DFT results

At the r2SCAN+rVV10 level, Rb₂AgCuCl₆ (Fm-3m) shows an E_form of -1.41 eV atom⁻¹.